Computed values

subsurface H interstitial in Cu(100), weakest-bound H at 15.4 atoms/nm² (9/cell), most stable site at 2.15–4.3 Å depth, others still adsorbed by BEEF-vdW on rescaled rev-vdW-DF2 geometries (remark: the same calculation in rev-vdW-DF2 missed its lab check on pure metals; metastable, as a structure with another adatom moved lies lower) -> ΔE vs. H(ads) 0.27 eV
subsurface interstitial H under the Al-terminated Al3Ti(110) surface, the most weakly bound atom of an adsorbed layer of 10.0 H atoms/nm² (7 per cell), with the others left on the surface, most stable site 2.15 to 5 Å deep by rev-vdW-DF2 (remark: this method missed its lab check on pure metals) -> ΔE vs. H(ads) 0.34 eV
subsurface H interstitial in W(100), 1.2 hydrogen atoms per nm², in the most stable of the sites lying 2.15 to 4.3 Å under the surface by r²SCAN+rVV10 on rescaled rev-vdW-DF2 geometries (remark: the same calculation in rev-vdW-DF2 missed its lab check on pure metals) -> ΔE vs. H(ads) 1.82 eV
MnP-type RhSi(011), Si termination, with H in a subsurface interstitial site, b < a < c setting, least strongly bound H of an adlayer of 10.1 nm⁻² (8/cell), others kept on the surface, lowest-energy subsurface site ≤ 2.15 Å deep by BEEF-vdW on rescaled rev-vdW-DF2 geometries (remark: the same calculation in rev-vdW-DF2 missed its lab check on pure metals) -> ΔE vs. H(ads) 0.91 eV